Computed values

monoclinic MoZr₅ in #12 by r2SCAN meta-GGA → minimum first-shell distance around Zr 2.789 angstrom, distance from zirconium to the furthest atom in its first coordination sphere 3.683 angstrom
Ba2LaZrO6 in C2/m by r2SCAN meta-GGA → minimum first-shell distance around Zr 2.100 angstrom, distance from zirconium to the furthest atom in its first coordination sphere 2.109 angstrom
monoclinic ZrHfO₄ in #7 by r2SCAN meta-GGA → minimum first-shell distance around Zr 2.034 angstrom, distance from zirconium to the furthest atom in its first coordination sphere 2.264 angstrom
monoclinic Ni₄Ti₂ZrHfGe₄ in #6 by HSE06 hybrid DFT → minimum first-shell distance around Zr 2.500 angstrom, distance from zirconium to the furthest atom in its first coordination sphere 2.534 angstrom